First-principles data

Ti4S9 [R-3m] by r²SCAN+rVV10 -> exfoliation energy (E_exf) 24.4 meV/Å², exfoliation energy excluding the vdW contribution 7.2 meV/Å²
In2Mg2Se5 [No. 160] by r²SCAN+rVV10 -> exfoliation energy (E_exf) 36.5 meV/Å², exfoliation energy excluding the vdW contribution 22.4 meV/Å²
Ge2SeS3 [No. 137] by r²SCAN+rVV10 -> exfoliation energy (E_exf) 15.2 meV/Å²
GeNb4Se8 [No. 186] by r²SCAN+rVV10 -> exfoliation energy (E_exf) 28.7 meV/Å², exfoliation energy excluding the vdW contribution 6.1 meV/Å²